Crystal & Space group & Case & Theory & Remark & Result \\
\hline
reaction Ru(CH2CHCH2)2(cod)* → Ru(cyclo[CCH2CH2CHCHCH2CH2CH])(CH2CHCH2)2* + H* on Ru(0001) precovered with 7.5 NH per nm² & - & 1.59 nm² cell, cod: 1,5-cyclooctadiene & harmonic transition-state theory on optB88-vdW//rev-vdW-DF2 & the same calculation in rev-vdW-DF2 missed its lab check on clean surfaces' barriers; the layer has a lower arrangement that the search missed; may be too fast, as any rise to the separated fragments isn't counted & lg(k$_{fwd}$/s⁻¹) at 200 °C -0.5; lg(k$_{fwd}$/s⁻¹) at 300 °C 1.8; lg(k$_{fwd}$/s⁻¹) at 400 °C 3.4; log10(s$_r$) at 300 °C, with s$_r$ the reactive sticking coefficient without blocking by the layer -6.5 \\
one Cs atom on free-standing monolayer 1H-MoTe2 with two Te vacancies, one in each face and as close as they can be & - & where it lands, in a periodic sheet of 61 atoms & HSE06+rVV10 on r2SCAN+rVV10 geometries & - & E$_{HOMO}$ vs. vacuum level on the side with the atom -4.32 eV; lowest unoccupied molecular orbital (LUMO) energy with respect to the vacuum on the atom's side of the sheet -3.22 eV \\
theta-Al$_2$O$_3$ & C2/m, no. 12 & aluminum vacancy defect, Al site in a shell of 4 O, mean radius 1.77 Å, charge states -2 and -3 with net moments of 1 μB and 0 μB respectively & DD-r2SCAN & an unsure charge correction & (2−/3−) thermodynamic transition level above the valence band edge 3.69 eV; (2−/3−) thermodynamic transition level below the conduction band edge 4.96 eV \\
diamond (Fd-3m) with Bi on 3.12% of the C sites (5.5×10²¹ cm⁻³) & - & periodic array of neutral dopants, at the undoped r2SCAN lattice, no spin-orbit coupling & HSE06 on r2SCAN geometries & not checked against measurements & calculated forbidden energy gap of the dopant-free host 5.296 eV \\